{"formula": "wurtzite silicon carbide", "case": "started as wurtzite", "xc": "DFT-PBEsol", "energy relative to the P63mc (form 1) phase [meV/atom]": 3.15}